{"formula": "Ir₁₁Ni", "sg": "P6̄m2, #187", "case": "ε_[11̄00] = -1.2%, uniaxial", "xc": "SevenNet-l3i5 (machine-learned potential)", "E_strained − E_unstrained [meV per atom]": 2.040, "longitudinal stress in uniaxial tension (+) or compression (−) [GPa]": -3.804}
{"formula": "CuPt-ordered InAlP2", "sg": "R3m", "case": "+0.75% uniaxial strain along [11-20]", "xc": "DFT-LDA", "remark": "doubtful: it includes the strain energy of another functional's geometry", "E_strained − E_unstrained [meV per atom]": 2.357}
{"formula": "CsCl-type TaMo", "case": "+1.5% (111) biaxial strain, out-of-plane dimension fixed", "xc": "SevenNet-l3i5 (machine-learned potential)", "E_strained − E_unstrained [meV per atom]": 11.27, "average in-plane normal stress (+ tensile, − compressive) [GPa]": 6.839}
{"formula": "NbW3C2N2", "sg": "Pmm2", "case": "+2% biaxial strain in the (001) plane", "xc": "PET-OMat-S (machine-learned potential)", "E_strained − E_unstrained [meV per atom]": 20.64, "average in-plane normal stress (+ tensile, − compressive) [GPa]": 14.97}
{"formula": "ordered Al₀.₅InGa₀.₅O₃", "sg": "R3, #146", "case": "(0001) plane strained biaxially by -3%", "xc": "PBE+D3(BJ)", "E_strained − E_unstrained [meV per atom]": 25.92, "average in-plane normal stress (+ tensile, − compressive) [GPa]": -12.51}
{"formula": "2H-ZnS", "case": "ε_[112̄0] = -1%, uniaxial", "xc": "SevenNet-0+D3(BJ) (machine-learned potential)", "E_strained − E_unstrained [meV per atom]": 0.500, "longitudinal stress in uniaxial tension (+) or compression (−) [GPa]": -0.824}
{"formula": "NiPd", "sg": "P-3m1", "case": "-1.5% uniaxial strain along [11-20], other dimensions held", "xc": "EAM (force field)", "E_strained − E_unstrained [meV per atom]": 2.376, "longitudinal stress in uniaxial tension (+) or compression (−) [GPa]": -3.946}
{"formula": "ordered BaZr₀.₅Ti₀.₅O₃", "sg": "P4/mmm, #123", "case": "(110) plane strained biaxially by +1%", "xc": "DFT (PBE)", "E_strained − E_unstrained [meV per atom]": 2.534, "average in-plane normal stress (+ tensile, − compressive) [GPa]": 3.048}
{"formula": "LiAgF₄", "sg": "P2₁/c, #14", "case": "ε_[100] = +3%, uniaxial", "xc": "DFT (r2SCAN)", "E_strained − E_unstrained [meV per atom]": 2.068, "longitudinal stress in uniaxial tension (+) or compression (−) [GPa]": 1.706}
{"formula": "W₂VCrN₄", "sg": "Pmm2, #25", "case": "uniaxially strained by +2% along [100], zero transverse strain", "xc": "MACE-MPA-0 (machine-learned potential)", "E_strained − E_unstrained [meV per atom]": 6.381, "longitudinal stress in uniaxial tension (+) or compression (−) [GPa]": 10.64}
{"formula": "rock salt CsCl", "case": "ε_[111] = +1%, uniaxial", "xc": "DFT (PBE)", "E_strained − E_unstrained [meV per atom]": 0.146, "longitudinal stress in uniaxial tension (+) or compression (−) [GPa]": 0.112}
{"formula": "Ni₃Cu₃Al₂", "sg": "P4̄m2, #115", "case": "(110) plane strained biaxially by -1.5%", "xc": "EAM (force field)", "E_strained − E_unstrained [meV per atom]": 2.088, "average in-plane normal stress (+ tensile, − compressive) [GPa]": -1.802}
{"formula": "ordered Ga₀.₅Al₀.₅P", "sg": "Pmc2₁, #26", "case": "+2.25% shear deformation between [010] and [001]", "xc": "MACE-MPA-0 (machine-learned potential)", "E_strained − E_unstrained [meV per atom]": 1.190, "shear stress component [GPa]": 0.809}
{"formula": "tetragonal Mn₂Sb", "case": "uniaxially strained by +3% along [001], zero transverse strain", "xc": "DFT (PBE)", "remark": "doubtful", "E_strained − E_unstrained [meV per atom]": 4.744}
{"formula": "Ti₂CN", "sg": "R3̄m, #166", "case": "ε_[11̄00] = +1.2%, uniaxial", "xc": "GFN1-xTB (tight binding)", "E_strained − E_unstrained [meV per atom]": 1.455, "longitudinal stress in uniaxial tension (+) or compression (−) [GPa]": 3.759}
{"formula": "NiPtAg2Cu4", "sg": "P4/mmm", "case": "+1.2% biaxial strain in the (001) plane", "xc": "EAM (force field)", "E_strained − E_unstrained [meV per atom]": 0.791, "average in-plane normal stress (+ tensile, − compressive) [GPa]": 0.805}
{"formula": "MgCd₂Zn₃O₆", "sg": "Cm, #8", "case": "(100) plane strained biaxially by +1.2%", "xc": "MACE-MPA-0+D3(BJ) (machine-learned potential)", "E_strained − E_unstrained [meV per atom]": 1.436, "average in-plane normal stress (+ tensile, − compressive) [GPa]": 1.430}
{"formula": "Hf₅Al₂C₃", "sg": "R3̄m, #166", "case": "ε_[112̄0] = -3.6%, uniaxial", "xc": "PET-OMAD-S (machine-learned potential)", "E_strained − E_unstrained [meV per atom]": 16.37, "longitudinal stress in uniaxial tension (+) or compression (−) [GPa]": -9.505}
{"formula": "DyTaO₄", "sg": "P2/c, #13", "case": "ε_[010] = -2%, uniaxial", "xc": "CHGNet 0.3.0 (machine-learned potential)", "remark": "not the ground state", "E_strained − E_unstrained [meV per atom]": 1.715, "longitudinal stress in uniaxial tension (+) or compression (−) [GPa]": -1.975}
{"formula": "AsTe", "sg": "Fm-3m", "case": "+1% biaxial strain in the (111) plane", "xc": "DFT-LDA", "E_strained − E_unstrained [meV per atom]": 0.891, "average in-plane normal stress (+ tensile, − compressive) [GPa]": 0.679}
{"formula": "MnCoNi₆", "sg": "Pmm2, #25", "case": "ε_[001] = +3%, uniaxial", "xc": "MEAM (force field)", "E_strained − E_unstrained [meV per atom]": 6.871, "longitudinal stress in uniaxial tension (+) or compression (−) [GPa]": 6.453}
{"formula": "ordered Ga₀.₅Al₀.₅N", "sg": "Cm, #8", "case": "(001) plane strained biaxially by -2%", "xc": "SevenNet-l3i5+D3(BJ) (machine-learned potential)", "E_strained − E_unstrained [meV per atom]": 9.758, "average in-plane normal stress (+ tensile, − compressive) [GPa]": -7.370}
{"formula": "stishovite (SiO₂)", "sg": "P4₂/mnm, #136", "case": "ε_[110] = -1.2%, uniaxial", "xc": "BKS (force field)", "E_strained − E_unstrained [meV per atom]": 2.228, "longitudinal stress in uniaxial tension (+) or compression (−) [GPa]": -7.919}
{"formula": "KRbAu2", "sg": "Fm-3m", "case": "-1.6% biaxial strain in the (001) plane", "xc": "PBEsol+D3", "E_strained − E_unstrained [meV per atom]": 1.133, "average in-plane normal stress (+ tensile, − compressive) [GPa]": -0.408}
{"formula": "SnSi2Ge3", "sg": "Imm2", "case": "+2.4% biaxial strain in the (001) plane, other dimensions held", "xc": "SevenNet-0 (machine-learned potential)", "E_strained − E_unstrained [meV per atom]": 9.580, "average in-plane normal stress (+ tensile, − compressive) [GPa]": 2.499}
{"formula": "ordered Mo₀.₇₅W₀.₂₅S₁.₂₅Se₀.₇₅", "sg": "P3m1, #156", "case": "(0001) plane strained biaxially by -0.8%", "xc": "PBE+D3(BJ)", "E_strained − E_unstrained [meV per atom]": 2.099, "average in-plane normal stress (+ tensile, − compressive) [GPa]": -2.160}
{"formula": "ordered Ge₀.₇₅Sn₀.₂₅", "sg": "C2/m, #12", "case": "+3% shear deformation between [001] and [010]", "xc": "MACE-MPA-0 (machine-learned potential)", "E_strained − E_unstrained [meV per atom]": 1.941, "shear stress component [GPa]": 0.783}
{"formula": "In2Ga3As5", "sg": "R3m", "case": "+1% biaxial strain in the (0001) plane", "xc": "PET-MAD-S 1.6 (machine-learned potential)", "E_strained − E_unstrained [meV per atom]": 1.796, "average in-plane normal stress (+ tensile, − compressive) [GPa]": 1.182}
{"formula": "tetragonal Fe2As", "sg": "P4/nmm", "case": "+1.5% biaxial strain in the (001) plane, other dimensions held", "xc": "PET-OMat-S (machine-learned potential)", "E_strained − E_unstrained [meV per atom]": 3.934, "average in-plane normal stress (+ tensile, − compressive) [GPa]": 3.106}
{"formula": "Fe₂AsI", "case": "isolated sheet, uniaxially strained in-plane by +0.5%, normal to a shortest lattice vector", "xc": "PET-OMat-S (machine-learned potential)", "E_strained − E_unstrained [meV per atom]": 0.076, "uniaxial membrane stress (negative in compression) [N/m]": 0.155}
{"formula": "Cs₃BrI₂", "sg": "C2/m, #12", "case": "(010) plane strained biaxially by +3%", "xc": "SevenNet-l3i5+D3(BJ) (machine-learned potential)", "E_strained − E_unstrained [meV per atom]": 4.788, "average in-plane normal stress (+ tensile, − compressive) [GPa]": 0.512}
{"formula": "Sn₂GeSeTe₂", "sg": "P3̄m1, #164", "case": "+1.6% (0001) biaxial strain, out-of-plane dimension fixed", "xc": "DFT (PBEsol)", "remark": "doubtful", "E_strained − E_unstrained [meV per atom]": 4.705}